First-principles data

HSE06 on r2SCAN geometries predicts that a Zn atom (bonded to 4 O at 1.89 to 2.08 Å) in amorphous oxide with a metal composition of In:Ga:Zn = 1:1:2 (defect-free, quenched sample 8) (remark: such values missed their lab check; a learned potential made the glass) has a ⁶⁷Zn quadrupolar coupling constant C_Q of 21.3 MHz. HSE06 on r2SCAN geometries predicts that a Zn atom (neighbours O at 1.90, 1.92, 2.00 and 2.19 Å; nearest metal Ga at 3.06 Å; 2.63 Å from the defect) at interstitial H (charge +1; as a hydroxyl; nearest metals Zn at 2.4 Å, Ga at 2.5 Å, Zn at 2.6 Å, Ga at 2.6 Å and Zn at 2.8 Å) in amorphous gallium-zinc oxide (1:5 Ga:Zn) (remark: such values missed their lab check; a learned potential made the glass) has a ⁶⁷Zn quadrupolar coupling constant C_Q of 27.2 MHz and an EFG asymmetry parameter η of 0.69. r2SCAN predicts that a Zn atom (bonded to 4 O; 3.98 Å from the defect) at interstitial H (charge +1; as a hydroxyl; nearest metals Zn at 2.3 Å, Ga at 2.4 Å, Zn at 2.5 Å, Ga at 2.6 Å and Zn at 3.1 Å) in amorphous In-Ga-Zn oxide (In:Ga:Zn = 1:1:4) (remark: such values missed their lab check; a learned potential made the glass; includes a lasting rearrangement of the glass) has a ⁶⁷Zn quadrupolar coupling constant C_Q of 14.2 MHz and an EFG asymmetry parameter η of 0.48. LAK on r2SCAN geometries predicts that a Zn atom (bonded to 4 O; 3.96 Å from the defect) at an O vacancy holding one H (charge +1; as H on metal; the missing O was bonded to 2 In and 1 Ga; nearest metals Ga at 1.7 Å, In at 2.4 Å, In at 2.6 Å, In at 3.3 Å and In at 3.6 Å) in amorphous In-Ga-Zn oxide (In:Ga:Zn = 4:1:1) (remark: such values missed their lab check; a learned potential made the glass) has a ⁶⁷Zn quadrupolar coupling constant C_Q of 9.3 MHz. HSE06 on r2SCAN geometries gives a Zn atom (bonded to 4 O; 3.98 Å from the defect) at an O vacancy with one H 2.3 Å away (charge +1; as H on metal; the missing O was bonded to 1 In, 1 Ga and 2 Zn; the metals nearest to the vacant site are Ga at 2.0 Å, Zn at 2.2 Å, Zn at 2.4 Å, In at 3.0 Å and Ga at 3.1 Å) in non-crystalline InGaZnO₄ (remark: such values missed their lab check; a learned potential made the glass) a ⁶⁷Zn quadrupolar coupling constant C_Q of 16.7 MHz. LAK on r2SCAN geometries predicts that a Zn atom (neighbours O at 1.93, 1.94 and 1.96 Å; H at 1.68 Å; nearest metal Zn at 2.70 Å; 1.68 Å from the defect) at interstitial H (charge -1; as H on metal; nearest metals Zn at 1.7 Å, In at 1.9 Å, Zn at 2.2 Å, In at 2.5 Å and Zn at 2.9 Å) in amorphous indium-zinc oxide (1:3 In:Zn) (remark: such values missed their lab check; a learned potential made the glass; usually not the lowest form at this charge; the sign means little, as η is near 1) has a ⁶⁷Zn quadrupolar coupling constant C_Q of 18.8 MHz and an EFG asymmetry parameter η of 0.93. r2SCAN predicts that a Zn atom (bonded to 5 O; to 6 O without the defect; 3.46 Å from the defect) at an O vacancy with one H 2.4 Å away (charge -1; as H on metal; the missing O was bonded to 2 In, 1 Ga and 1 Zn; the metals nearest to the vacant site are In at 1.7 Å, Ga at 1.9 Å, Zn at 2.3 Å, In at 2.6 Å and Zn at 3.4 Å) in amorphous oxide with a metal composition of In:Ga:Zn = 1:3:6 (remark: such values missed their lab check; a learned potential made the glass; it may ionize in a larger cell; metals trap two of the electrons, and in HSE06 such forms are almost never as stable as charge +1) has a ⁶⁷Zn quadrupolar coupling constant C_Q of -18.3 MHz and an EFG asymmetry parameter η of 0.48. LAK on r2SCAN geometries predicts that a Zn atom (bonded to 4 O; to 3 O without the defect; 3.90 Å from the defect) at an O vacancy holding one H (charge +1; as H on metal; the missing O was bonded to 1 In and 3 Zn; nearest metals In at 2.0 Å, Zn at 2.1 Å, Zn at 2.3 Å, Zn at 3.1 Å and Zn at 3.2 Å) in amorphous In-Zn oxide (In:Zn = 1:5) (remark: such values missed their lab check; a learned potential made the glass) has a ⁶⁷Zn quadrupolar coupling constant C_Q of 32.5 MHz. LAK on r2SCAN geometries predicts that a Zn atom (neighbours O at 1.95, 1.97, 2.01 and 2.02 Å; nearest metal Zn at 3.01 Å; 2.14 Å from the defect) at an O vacancy (charge +2; the missing O was bonded to 1 In and 2 Zn; nearest metals Zn at 2.0 Å, Zn at 2.1 Å, In at 2.3 Å, Zn at 3.2 Å and In at 3.6 Å) in amorphous In-Zn oxide (In:Zn = 5:1) (remark: such values missed their lab check; a learned potential made the glass) has a ⁶⁷Zn quadrupolar coupling constant C_Q of 33.9 MHz and an EFG asymmetry parameter η of 0.44. LAK on r2SCAN geometries gives a Zn atom (bonded to 4 O; 2.26 Å from the defect) at interstitial H (charge -1; as a hydroxyl; nearest metals Ga at 2.2 Å, Zn at 2.3 Å, In at 2.4 Å, In at 3.0 Å and In at 3.0 Å) in amorphous oxide with a metal composition of In:Ga:Zn = 2:1:1 (remark: such values missed their lab check; a learned potential made the glass; it may ionize in a larger cell; metals trap two of the electrons, and in HSE06 such forms are almost never as stable as charge +1) a ⁶⁷Zn quadrupolar coupling constant C_Q of 17.4 MHz. r2SCAN predicts that a Zn atom (bonded to 5 O; 3.40 Å from the defect) at interstitial H (charge -1; as H on metal; nearest metals Ga at 1.8 Å, In at 2.1 Å, Ga at 2.5 Å, Zn at 2.6 Å and Ga at 2.6 Å) in amorphous In-Ga-Zn oxide (In:Ga:Zn = 1:3:2) (remark: such values missed their lab check; a learned potential made the glass; usually not the lowest form at this charge) has a ⁶⁷Zn quadrupolar coupling constant C_Q of 24.1 MHz and an EFG asymmetry parameter η of 0.28. HSE06 on r2SCAN geometries gives a Zn atom (bonded to 5 O; 3.65 Å from the defect) at interstitial H (charge -1; as H on metal; nearest metals Zn at 1.7 Å, Zn at 1.9 Å, Zn at 2.5 Å, Zn at 2.8 Å and Zn at 3.1 Å) in amorphous oxide with a metal composition of In:Ga:Zn = 2:1:3 (remark: such values missed their lab check; a learned potential made the glass; usually not the lowest form at this charge; includes a lasting rearrangement of the glass) a ⁶⁷Zn quadrupolar coupling constant C_Q of 25.9 MHz. HSE06 on r2SCAN geometries gives a Zn atom (bonded to 4 O; 2.64 Å from the defect) at an O vacancy holding two H (charge +2; as one H on metal and a hydroxyl; the missing O was bonded to 2 In and 1 Zn; nearest metals In at 1.8 Å, Zn at 2.5 Å, Zn at 2.7 Å, In at 2.8 Å and Zn at 3.2 Å) in amorphous In-Ga-Zn oxide (In:Ga:Zn = 2:1:2) (remark: such values missed their lab check; a learned potential made the glass; the structure isn't a minimum in HSE06; includes a lasting rearrangement of the glass) a ⁶⁷Zn quadrupolar coupling constant C_Q of -26.0 MHz. r2SCAN gives a Zn atom (neighbours O at 1.96, 1.96 and 1.97 Å; H at 1.62 Å; nearest metal Ga at 2.91 Å; 1.62 Å from the defect) at an O vacancy holding two H (charge 0; as two H on metals; the missing O was bonded to 1 In and 2 Zn; nearest metals Zn at 2.0 Å, In at 2.0 Å, Zn at 2.3 Å, In at 3.2 Å and Ga at 3.5 Å) in amorphous oxide with a metal composition of In:Ga:Zn = 3:1:2 (remark: such values missed their lab check; a learned potential made the glass) a ⁶⁷Zn quadrupolar coupling constant C_Q of 24.1 MHz and an EFG asymmetry parameter η of 0.61. r2SCAN gives a Zn atom (neighbours O at 1.89, 1.92, 2.06 and 2.48 Å; nearest metal Ga at 2.90 Å; 3.07 Å from the defect) at an O vacancy (charge +2; the missing O was bonded to 1 Ga and 3 Zn; nearest metals Ga at 2.2 Å, Zn at 2.7 Å, Zn at 2.8 Å, Zn at 2.8 Å and Zn at 3.1 Å) in amorphous Ga-Zn oxide (Ga:Zn = 1:1) (remark: such values missed their lab check; a learned potential made the glass; includes a lasting rearrangement of the glass) a ⁶⁷Zn quadrupolar coupling constant C_Q of 34.4 MHz and an EFG asymmetry parameter η of 0.84. HSE06 on r2SCAN geometries predicts that a Zn atom (bonded to 4 O; 3.26 Å from the defect) at interstitial H (charge -1; as a hydroxyl; nearest metals In at 2.2 Å, Zn at 2.3 Å, Zn at 2.3 Å, Zn at 2.5 Å and Zn at 2.8 Å) in amorphous indium-zinc oxide (1:1 In:Zn) (remark: such values missed their lab check; a learned potential made the glass; it may ionize in a larger cell; metals trap two of the electrons, and in HSE06 such forms are almost never as stable as charge +1) has a ⁶⁷Zn quadrupolar coupling constant C_Q of 22.5 MHz. HSE06 on r2SCAN geometries gives a Zn atom (bonded to 4 O; 3.14 Å from the defect) at interstitial H (charge -1; as H on metal; nearest metals Zn at 2.0 Å, In at 2.0 Å, Zn at 2.0 Å, Zn at 2.3 Å and Zn at 3.1 Å) in amorphous indium-zinc oxide (2:1 In:Zn) (remark: such values missed their lab check; a learned potential made the glass; it may ionize in a larger cell; usually not the lowest form at this charge; the sign means little, as η is near 1) a ⁶⁷Zn quadrupolar coupling constant C_Q of 10.5 MHz. HSE06 on r2SCAN geometries gives a Zn atom (bonded to 4 O; 3.48 Å from the defect) at an O vacancy (charge 0; the missing O was bonded to 1 Ga and 2 Zn; nearest metals Ga at 1.5 Å, Zn at 1.5 Å, Zn at 2.1 Å, Ga at 3.2 Å and Zn at 3.4 Å) in amorphous gallium-zinc oxide (1:2 Ga:Zn) (remark: such values missed their lab check; a learned potential made the glass) a ⁶⁷Zn quadrupolar coupling constant C_Q of 13.6 MHz. HSE06 on r2SCAN geometries predicts that a Zn atom (bonded to 4 O; 3.00 Å from the defect) at an O vacancy with one H 2.2 Å away (charge -1; as H on metal; the missing O was bonded to 2 Ga and 1 Zn; the metals nearest to the vacant site are Ga at 1.2 Å, Zn at 1.9 Å, Ga at 2.4 Å, Ga at 2.7 Å and Zn at 3.1 Å) in amorphous gallium-zinc oxide (2:1 Ga:Zn) (remark: such values missed their lab check; a learned potential made the glass; metals trap two of the electrons) has a ⁶⁷Zn quadrupolar coupling constant C_Q of -17.4 MHz. LAK on r2SCAN geometries gives a Zn atom (bonded to 3 O and 1 H; to 4 O without the defect; 1.78 Å from the defect) at an O vacancy with one H 3.8 Å away (charge -1; as H on metal; the missing O was bonded to 1 Ga and 2 Zn; the metals nearest to the vacant site are In at 1.6 Å, In at 1.8 Å, Zn at 1.9 Å, Zn at 3.5 Å and In at 3.6 Å) in amorphous In-Ga-Zn oxide (In:Ga:Zn = 5:1:3) (remark: such values missed their lab check; a learned potential made the glass; it may ionize in a larger cell; metals trap two of the electrons, and in HSE06 such forms are almost never as stable as charge +1) a ⁶⁷Zn quadrupolar coupling constant C_Q of -25.5 MHz. r2SCAN gives a Zn atom (bonded to 4 O at 1.93 to 2.00 Å) in amorphous indium-zinc oxide (1:2 In:Zn) (defect-free, quenched sample 4) (remark: such values missed their lab check; a learned potential made the glass) a ⁶⁷Zn quadrupolar coupling constant C_Q of -14.1 MHz and an EFG asymmetry parameter η of 0.64. HSE06 on r2SCAN geometries gives a Zn atom (bonded to 4 O at 1.96 to 1.98 Å) in amorphous oxide with a metal composition of In:Ga:Zn = 3:1:1 (defect-free, quenched sample 5) (remark: such values missed their lab check; a learned potential made the glass) a ⁶⁷Zn quadrupolar coupling constant C_Q of 16.9 MHz. HSE06 on r2SCAN geometries gives a Zn atom (bonded to 4 O; 3.66 Å from the defect) at an O vacancy with one H 2.5 Å away (charge -1; as H on metal; the missing O was bonded to 3 In; the metals nearest to the vacant site are In at 1.9 Å, In at 2.2 Å, In at 2.4 Å, In at 2.5 Å and Ga at 3.6 Å) in amorphous In-Ga-Zn oxide (In:Ga:Zn = 5:1:6) (remark: such values missed their lab check; a learned potential made the glass; it may ionize in a larger cell; metals trap two of the electrons, and in HSE06 such forms are almost never as stable as charge +1; includes a lasting rearrangement of the glass) a ⁶⁷Zn quadrupolar coupling constant C_Q of 15.0 MHz. HSE06 on r2SCAN geometries predicts that a Zn atom (bonded to 4 O; 2.52 Å from the defect) at interstitial H (charge -1; as a hydroxyl; nearest metals Ga at 2.5 Å, Zn at 2.5 Å, Ga at 2.6 Å, Ga at 2.7 Å and Ga at 2.9 Å) in amorphous gallium-zinc oxide (5:1 Ga:Zn) (remark: such values missed their lab check; a learned potential made the glass; metals trap two of the electrons) has a ⁶⁷Zn quadrupolar coupling constant C_Q of 19.6 MHz.